tetragonal NiPdZn<sub>6</sub> (P4/mmm) by r2SCAN -> occupation n_3d per Ni atom 9.1, Ni 3d-band center vs. E<sub>F</sub> (occupied states) -1.80 eV, occupation n_4d per Pd atom 9.6, Pd 4d-band center vs. E<sub>F</sub> (occupied states) -3.62 eV, occupation n_3d per Zn atom 10, Zn 3d-band center vs. E<sub>F</sub> (occupied states) -7.82 eV
Na4SiSe4 (Pnma) by r2SCAN+rVV10 -> elastic constant C<sub>11</sub> 29.1 GPa, elastic constant C<sub>12</sub> 16.1 GPa, elastic constant C<sub>13</sub> 15.2 GPa, elastic constant C<sub>22</sub> 38.7 GPa, elastic constant C<sub>23</sub> 18.3 GPa, elastic constant C<sub>33</sub> 38.9 GPa
orthorhombic Cu<sub>2</sub>CdGeSe<sub>2</sub>S<sub>2</sub> (Fmm2) by r2SCAN -> electric field gradient V<sub>zz</sub> at Ge 0.73 ×10²¹ V/m², EFG asymmetry (Ge) 0.49, magnitude of C<sub>Q</sub>(Ge) 3.45 MHz, highest pure quadrupole resonance frequency of germanium 0.564 MHz, electric field gradient V<sub>zz</sub> at Se 28.3 ×10²¹ V/m², EFG asymmetry (Se) 0.40
monoclinic As<sub>4</sub>S<sub>5</sub> (P2<sub>1</sub>/m) by r2SCAN+rVV10 -> minimum As–S interatomic distance 2.25 Å
monoclinic Li<sub>21</sub>Fe<sub>4</sub>O<sub>16</sub> (C2) by r2SCAN+U -> energy above hull (E<sub>hull</sub>) 30 meV per atom, crystal density 2.68 g cm⁻³
monoclinic Cs<sub>2</sub>Ag<sub>3</sub>Br<sub>5</sub> (C2/m) by r2SCAN+rVV10 -> occupation n_5p per Cs atom 6.0, occupied Cs 5p band center relative to the valence band maximum -7.33 eV, occupation n_4d per Ag atom 9.9, occupied Ag 4d band center relative to the valence band maximum -2.39 eV, occupation n_4p per Br atom 5.6, occupied Br 4p band center relative to the valence band maximum -2.10 eV
La2RuRhB2N2 (P-4m2) by r2SCAN -> elastic constant C<sub>11</sub> 230 GPa, elastic constant C<sub>12</sub> 158 GPa, elastic constant C<sub>13</sub> 128 GPa, elastic constant C<sub>33</sub> 297 GPa, elastic constant C<sub>44</sub> 68.2 GPa, elastic constant C<sub>66</sub> 107 GPa
triclinic CaAl<sub>2</sub>B<sub>28</sub> (P1) by r2SCAN -> elastic constant C<sub>24</sub> 39.0 GPa, elastic constant C<sub>25</sub> 2.2 GPa, elastic constant C<sub>26</sub> 17.5 GPa, elastic constant C<sub>34</sub> 12.1 GPa, elastic constant C<sub>35</sub> -23.8 GPa, elastic constant C<sub>36</sub> -2.4 GPa
Rh2Al5 (P63/mmc) by r2SCAN -> CIELAB lightness L* 76, CIELAB a* (+ red, − green) 3, yellowness (b*) -1, chroma in the CIE L*a*b* colour space 3
GaAl7 (Fm-3m) by r2SCAN -> ΔE<sub>f</sub> 0.03 eV per atom
monoclinic Zr<sub>3</sub>Ir<sub>7</sub>Si<sub>4</sub> (C2/m) by r2SCAN -> bare conduction-electron plasma energy E<sub>p</sub> 2.87 eV, minimum Drude plasma frequency over polarization directions 2.54 eV, position of the lowest plasmon resonance 23.05 eV, solar absorptance at zero transmittance 47 %, fraction of daylight transmitted by a 10-nm-thick film 21 %, hyperbolic spectral bandwidth Δ(ħω) 0.00 eV
orthorhombic CaY<sub>2</sub>Pt (Cmcm) by r2SCAN -> minimum Y–Pt interatomic distance 2.89 Å, minimum Ca–Pt interatomic distance 3.12 Å
K3Ca2VF9 (P-3m1) by r2SCAN+U -> electron density-of-states effective mass 0.35 mₑ, conduction-band effective DOS at 300 K 5.3e+18 per cm³, energy offset of the next same-spin conduction band 1.99 eV, separation between the spin-up and spin-down conduction band minima 0.10 eV, effective hole mass 45 mₑ, hole DOS mass m<sub>dh</sub> 32 mₑ
hexagonal LaSc<sub>5</sub>Al<sub>3</sub> (P6<sub>3</sub>/mcm) by r2SCAN -> magnitude of C<sub>Q</sub>(Al) 2.55 MHz, highest pure quadrupole resonance frequency of aluminum 0.678 MHz
rhombohedral Ca<sub>2</sub>PbI<sub>6</sub> (R-3m) by r2SCAN+rVV10 -> modulus of rigidity (G) 7.5 GPa, Young's modulus 19.0 GPa, Poisson's ratio σ 0.27, crystal density 4.72 g cm⁻³, bulk modulus (K) 13.7 GPa, universal anisotropy factor A<sub>U</sub> 0.70
orthorhombic Zr<sub>3</sub>RhAl<sub>3</sub> (Cmcm) by r2SCAN -> free-carrier plasma frequency 3.64 eV, √⟨v_F²⟩ 3.71 ×10⁵ m/s, bulk resistivity × electron mean free path 15.7 ×10⁻¹⁶ Ω m², smallest principal plasma frequency 2.33 eV, ω<sub>p</sub>,max 5.27 eV, ρ<sub>0λ</sub> along the best axis 7.87 ×10⁻¹⁶ Ω m²
trigonal RbCuCo<sub>2</sub>Br<sub>8</sub> (P-3) by r2SCAN+U+rVV10 -> magnetization M 0.33 μB/atom
triclinic Na<sub>2</sub>CrTi<sub>3</sub>(PO<sub>4</sub>)<sub>6</sub> (P1) by r2SCAN+U -> Bader volume averaged over Na sites 9.2 Å3, Bader volume averaged over Cr sites 6.8 Å3, Bader volume averaged over Ti sites 6.7 Å3, Bader volume averaged over P sites 2.8 Å3, Bader volume averaged over O sites 16.0 Å3
Y2Sc2Ge2O (I4/mmm) by r2SCAN -> imaginary dielectric function ε<sub>2</sub> (interband only) at 0.5 eV 36, imaginary dielectric function ε<sub>2</sub> (interband only) at 0.75 eV 22, imaginary dielectric function ε<sub>2</sub> (interband only) at 1 eV 15, imaginary dielectric function ε<sub>2</sub> (interband only) at 1.25 eV 12, imaginary dielectric function ε<sub>2</sub> (interband only) at 1.5 eV 13, imaginary dielectric function ε<sub>2</sub> (interband only) at 2 eV 14
rhombohedral Al<sub>7</sub>Te<sub>10</sub> (R32) by r2SCAN+rVV10 shifted to the HSE06 gap -> computed optical absorption onset relative to E<sub>g</sub> 0.16 eV, direct-transition absorption onset at α = 10 × 10⁴ cm⁻¹ 3.19 eV, direct absorption coefficient at 589 nm 0.00 per μm, theoretical maximum power conversion efficiency of a 0.5 μm thick solar cell from direct absorption 13.2 %
orthorhombic Ba<sub>2</sub>AuIn<sub>5</sub> (Cmcm) by r2SCAN -> Bader volume averaged over Ba sites 29.0 Å3, Bader volume averaged over Au sites 36.3 Å3, Bader volume averaged over In sites 29.3 Å3
orthorhombic Sr<sub>5</sub>Pd<sub>2</sub>Ag<sub>2</sub> (Cmce) by r2SCAN -> ΔE<sub>f</sub> -0.38 eV per atom
monoclinic Li<sub>2</sub>MnGeSe<sub>4</sub> (Pc) by r2SCAN -> energy above hull (E<sub>hull</sub>) 0.0 meV per atom, E<sub>coh</sub> 3.48 eV per atom, crystal density 3.92 g cm⁻³
monoclinic PtGeF<sub>6</sub> (C2/m) by r2SCAN+rVV10 -> ratio of bulk modulus to shear modulus 2.27, longitudinal acoustic velocity 3.22 km/s, S-wave velocity V<sub>S</sub> 1.70 km/s, mean acoustic wave velocity 1.90 km/s, Debye temperature (Θ<sub>D</sub>) 242 K, minimum phonon thermal conductivity 0.67 W/mK